Calculated properties

According to GGA-PBEsol, LiCu<sub>4</sub>Ge (#216) has a shear modulus of 28 GPa and a Young's modulus of 78 GPa. At the HSE level, Ge<sub>3</sub>B<sub>7</sub>As<sub>3</sub>N<sub>7</sub> (#143) shows a calculated least direct gap of 2.14 eV and a calculated band gap with spin-orbit coupling of 1.76 eV. According to HSEsol, Pm31CdN31S (Cm) (remark: 4f levels left out) has a calculated band gap of 0.8 eV. At the r2SCAN, of the electrons alone, at long wavelengths level, ThHfO4 (C2/c) shows a birefringence of 0.057 and a refractive index of 2.104. At the r²SCAN level, the (10-11) surface plane of Fe<sub>2</sub>As (diiron arsenide) (#189) shows a surface energy of 0.4 J/m². According to r²SCAN, ZnTiN<sub>2</sub> (zinc titanium nitride) (#115) has a bulk modulus of 176 GPa. At the r²SCAN level, calcium incorporated on the lanthanum sublattice in La<sub>2</sub>TeO<sub>6</sub> (lanthanum orthotellurate) (#19) shows a room-temperature width of the acceptor's emission band of 0.71 eV. According to r²SCAN, the (120) surface of Cr3BO6 (Pnma) has a surface energy of 1.9 J/m². At the r²SCAN level, Zr<sub>3</sub>Ni<sub>12</sub>In (#115) shows a bulk modulus of 189 GPa. According to r2SCAN+rVV10, the (131) surface plane of CaPb<sub>2</sub>S<sub>3</sub> (#12) has a surface energy of 0.4 J/m². According to r²SCAN, ordered Ba<sub>0.5</sub>Sr<sub>2.5</sub>VO<sub>8</sub>As (#2) has a magnetic moment of 0.0 μB per atom. At the r²SCAN level, SiSe<sub>2</sub> (silicon diselenide) (#137) shows a bulk modulus of 25 GPa. At the HSE level, B<sub>2</sub>O<sub>3</sub> (boron oxide) (#63) shows a calculated least direct gap of 7.64 eV. At the r²SCAN level, ordered In<sub>0.75</sub>Al<sub>0.25</sub>P (#215) shows an electronic permittivity by r2SCAN of 8.91. According to HSE, Bi2SeS2 (P321) has a calculated band gap of 1.2 eV. At the r2SCAN+U level, MgV<sub>2</sub>Si<sub>4</sub>O<sub>10</sub>(OH)F (#1) shows a formation energy of -2.9 eV per atom. According to r²SCAN, a neutral O vacancy in Cu3Ta4O12 (R3c) has a change of the net moment by a vacancy of -2.01 μB. According to r²SCAN, La4ZrN5 (I4) has a magnetic moment of 0.0 μB per atom. According to r²SCAN, ordered Ba<sub>0.5</sub>Sr<sub>1.5</sub>GaNbO<sub>6</sub> (#129) has an energy above competing phases of 3 meV/atom. At the r2SCANh level, CaY<sub>7</sub>Mn<sub>7</sub>ThO<sub>24</sub> (#1) shows a magnetic moment of 0.7 μB per atom. According to the study of adsorption in HSE06+D4 (starting from r2SCAN's structures), the (001) surface plane of Rh<sub>2</sub>Pt<sub>8</sub>Si<sub>5</sub> (#139) has an adsorption energy of H by HSE06+D4 of -0.47 eV, an adsorption energy of S by HSE06+D4 of -0.94 eV and an adsorption energy of H less that of S by HSE06+D4 of 0.47 eV. According to r²SCAN, Cs2AuTi9N12 (P-1) has a shear modulus of 33 GPa and a Young's modulus of 83 GPa. At the r²SCAN level, Li5Ag5Sc6In4O20 (C2/m) shows a bulk modulus of 116 GPa. According to r²SCAN, Ba<sub>3</sub>HfNb<sub>4</sub>O<sub>15</sub> (#100) has a formation energy of -3.2 eV per atom. At the the study of adsorption in HSE06+D4 (starting from r2SCAN+rVV10's structures) level, the (112) surface plane of AgInHfS<sub>4</sub> (#91) shows an adsorption energy of CO by HSE06+D4 of -0.71 eV. According to r²SCAN, Li<sub>3</sub>Zn<sub>2</sub>Be<sub>2</sub>Al<sub>3</sub>S<sub>10</sub> (#33) has a density-of-states mass of the electrons of 0.44 mₑ, a density-of-states mass of the holes of 2.28 mₑ, an electrons' least distance to the next band, among the states near their edge of 0.00 eV, an electron mass in the lightest direction of 0.28 mₑ, an electron mass in the heaviest direction of 0.72 mₑ and a distance from the electrons' edge to the other spin's of 0.00 eV. At the r²SCAN level, CsSr6Nb16O32 (Pmm2) shows a volume of 14 Å³ per atom. At the HSE level, Y3InO5S (R3m) shows a volume of 15 Å³ per atom. According to r2SCAN+U, MgV3O8 (P21/c) has a bulk modulus of 104 GPa. According to r²SCAN, RbAgZrSeS<sub>2</sub> (#11) has an electronic permittivity by r2SCAN of 6.17. According to HSE, Ra<sub>2</sub>Ba<sub>2</sub>CuAsS<sub>3</sub> (#194) has a calculated least direct gap of 1.58 eV and a calculated band gap with spin-orbit coupling of 1.16 eV. According to r2SCAN+U, the (20-23) surface plane of CuIrO<sub>2</sub> (#194) (remark: may be polar) has a surface energy of 1.2 J/m².